CoRhGe (010) [Cmcm, orthorhombic] | r2SCAN meta-GGA | surface formation energy 1.6 J/m2
CdMnGeO4 [Pnma, orthorhombic] | r2SCAN+U+rVV10 | bulk modulus B 123 GPa
LaV2Cu2 [P-3m1, trigonal] | r2SCAN meta-GGA | V/N 18 Å^3/atom
RbNaZn2Se3 [P2_12_12_1, orthorhombic], spin polarisation off | r2SCAN meta-GGA | V/N 26 Å^3/atom
FeCoSi [F-43m] | r2SCAN meta-GGA | largest atomic magnetic moment 2.73 μ_B | spontaneous magnetization 0.91 T | absolute spin polarisation at the Fermi level 100 % | energy gain of the FM state over the most stable alternative spin configuration 101 meV per magnetic atom
Li2MnAlH6 [Fm-3m, cubic] | r2SCAN meta-GGA | net magnetization 0.0 μB per atom
cobalt(III) oxide hydroxide [Pmn2_1, orthorhombic] | r2SCAN+rVV10 | modulus of rigidity (G) 154 GPa | E 380 GPa
Y2PtGe [Pmn2_1, orthorhombic] | r2SCAN meta-GGA | net magnetization 0.0 μB per atom
PrScSiO5 [C2/c] | r2SCAN meta-GGA (remark: 4f moments left out) | net magnetization 0.0 μB per atom
Hf3Te5 [P-1] | r2SCAN+rVV10 | E_form -0.9 eV/atom
Li5NbP3 [Imm2, orthorhombic] | r2SCAN meta-GGA | V/N 17 Å^3/atom
Co4Si3 [P21] | r2SCAN meta-GGA (remark: the magnetic order is undecided) | largest atomic magnetic moment 1.34 μ_B | spontaneous magnetization 0.42 T | absolute spin polarisation at the Fermi level 20 % | energy gain of the FM state over the most stable alternative spin configuration 1 meV per magnetic atom